Calculations on a metal-ferroelectric-metal stack of (001)-oriented P4mm BaTiO3 and Al(001) electrodes at zero bias (16 cation planes thick, ending in TiO2 below and BaO above, fcc Al strained to fit the film, started as one domain, polarized toward the top interface, polarity named as it started, planes counted from the interface that the polarization points away from) with r²SCAN+rVV10 (remark: not checked against measurements; the film split into two opposed domains, so its polarization and field are only means; an electrode reconstructed) yield a cation–anion polar displacement along the film normal in cation plane 13 of -0.16 Å, a cation–anion polar displacement along the film normal in cation plane 14 of -0.17 Å, a cation–anion polar displacement along the film normal in cation plane 15 of -0.20 Å and a cation–anion polar displacement along the film normal in cation plane 16 of -0.53 Å. Calculations on the Si–Ca complex (Si_Al–Ca_Al) in w-AlN (charge +1, spin 1/2, about C1 symmetry, nucleus: Ca with 5 N at 2.17 to 2.88 Å, part of the defect, 2.22 Å from the atom with the most spin) with PBEsol on HSE06 geometries (remark: the isotropic part lacks core polarization) yield a ⁴³Ca Fermi-contact hyperfine constant of 4.26 MHz and an anisotropic ⁴³Ca hyperfine constant b (A∥ = a + 2b) of -8.26 MHz.